DFT results

Q: What does r²SCAN + T-matrix and Boltzmann transport give for In-site Co in indium gallium zinc oxide (ZnInGaO4) [#160] (ordered model, neutral, 1e20 defects/cm³, averaged over directions) (remark: this method missed its lab check; the real, disordered material conducts heat much less well; probably a little high, from the phonon mesh)?
A: The reduction of the lattice thermal conductivity at 300 K is 7.0 % and the added thermal resistivity at 300 K is 3.0 m K/kW.

Q: What does r²SCAN + T-matrix and Boltzmann transport give for a P interstitial defect in 2H-aluminum nitride (charge -1, no free-carrier scattering, 1e20 defects/cm³, averaged over directions) (remark: this method missed its lab check on dopants that give free carriers; the defect's scattering is probably a little low)?
A: The reduction of the lattice thermal conductivity at 300 K is 75 % and the added thermal resistivity at 300 K is 8.5 m K/kW.

Q: What does HSE06 (partly with r²SCAN force constants) + T-matrix and Boltzmann transport give for a C interstitial defect in diamond cubic silicon [#227] (neutral, 1e20 defects/cm³) (remark: the same calculation in r2SCAN missed its lab check; rough, as its electronic state depends on the k-points; rough, as an atom is too loosely held to be harmonic)?
A: The reduction of the lattice thermal conductivity at 300 K is 61 % and the added thermal resistivity at 300 K is 8.8 m K/kW.

Task: estimate the r²SCAN + T-matrix and Boltzmann transport result for Ga-site Er in wurtzite gallium(III) nitride [#186] (neutral, 1e20 defects/cm³, averaged over directions) (remark: this method missed its lab check).
Answer: reduction of the lattice thermal conductivity at 300 K 59 % and added thermal resistivity at 300 K 6.0 m K/kW

Task: estimate the PBEsol (partly with r²SCAN force constants) + T-matrix and Boltzmann transport result for Mg-site Cu in magnesia (MgO) [#225] (charge -1, no free-carrier scattering, 1e20 defects/cm³) (remark: the same calculation in r2SCAN missed its lab check on dopants that give free carriers; the defect's scattering is probably a little low).
Answer: reduction of the lattice thermal conductivity at 300 K 20 % and added thermal resistivity at 300 K 4.6 m K/kW

Q: What does HSE06 (partly with r²SCAN force constants) + T-matrix and Boltzmann transport give for Al-site Mg in zinc-blende aluminum arsenide (charge -1, no free-carrier scattering, 1e20 defects/cm³) (remark: the same calculation in r2SCAN missed its lab check on dopants that give free carriers; the defect's scattering is probably a little low)?
A: The reduction of the lattice thermal conductivity at 300 K is 45 % and the added thermal resistivity at 300 K is 8.3 m K/kW.

Task: estimate the r²SCAN + T-matrix and Boltzmann transport result for Ga-site Mn in zinc-blende gallium(III) arsenide (charge -1, 5 unpaired electrons, no free-carrier scattering, 1e20 defects/cm³) (remark: this method missed its lab check on dopants that give free carriers; the defect's scattering is probably a little low; leaves out scattering by the defect's spin or reorientation).
Answer: reduction of the lattice thermal conductivity at 300 K 26 % and added thermal resistivity at 300 K 8.1 m K/kW

Q: What does HSE06 (partly with r²SCAN force constants) + T-matrix and Boltzmann transport give for In-site Er in cubic indium(III) arsenide [#216] (neutral, 1e20 defects/cm³) (remark: the same calculation in r2SCAN missed its lab check)?
A: The reduction of the lattice thermal conductivity at 300 K is 46 % and the added thermal resistivity at 300 K is 31 m K/kW.

Q: What does PBEsol (partly with r²SCAN force constants) + T-matrix and Boltzmann transport give for interstitial Ni in BN [F-43m] (neutral, 1e20 defects/cm³) (remark: the same calculation in r2SCAN missed its lab check; rough, as a distortion around the defect is nearly unstable)?
A: The reduction of the lattice thermal conductivity at 300 K is 77 % and the added thermal resistivity at 300 K is 3.8 m K/kW.

Task: estimate the PBEsol (partly with r²SCAN force constants) + T-matrix and Boltzmann transport result for C-site Rh in 3C-silicon carbide (charge +1, no free-carrier scattering, 1e20 defects/cm³) (remark: the same calculation in r2SCAN missed its lab check on dopants that give free carriers; the defect's scattering is probably a little low; may not be converged in the phonon mesh; from a small supercell, whose images affect the defect strongly).
Answer: reduction of the lattice thermal conductivity at 300 K 60 % and added thermal resistivity at 300 K 3.2 m K/kW

Q: What does r²SCAN + T-matrix and Boltzmann transport give for Al-site Nb in sapphire (aluminum oxide) (charge +2, no free-carrier scattering, 1e20 defects/cm³, averaged over directions) (remark: this method missed its lab check on dopants that give free carriers; the defect's scattering is probably a little low; may not be converged in the phonon mesh)?
A: The reduction of the lattice thermal conductivity at 300 K is 29 % and the added thermal resistivity at 300 K is 10 m K/kW.

Q: What does HSE06 (partly with r²SCAN force constants) + T-matrix and Boltzmann transport give for Zn-site La in wurtzite zinc(II) oxide [#186] (charge +1, no free-carrier scattering, 1e20 defects/cm³, averaged over directions) (remark: the same calculation in r2SCAN missed its lab check on dopants that give free carriers; the defect's scattering is probably a little low)?
A: The reduction of the lattice thermal conductivity at 300 K is 47 % and the added thermal resistivity at 300 K is 16 m K/kW.